DFT results

crystal, functional, result
H3C–SiH3 bond insertion by CF2, CCSD(T) at the basis limit, insertion activation energy ΔE‡ 95.54 kJ/mol; ΔE of reaction -206.84 kJ/mol; singlet–triplet gap of the inserting species 242.27 kJ/mol
H3Si–OCH3 bond insertion by CF2, "CCSD(T) (Psi4, basis: def2-TZVPD)", insertion activation energy ΔE‡ 32.81 kJ/mol
the insertion of BF into H3Si-GeH3, ωB97M-V (PySCF), insertion activation energy ΔE‡ 104.60 kJ/mol
H3Si–GeH3 bond insertion by GeH(NH2), r2SCAN (Psi4), insertion activation energy ΔE‡ 50.59 kJ/mol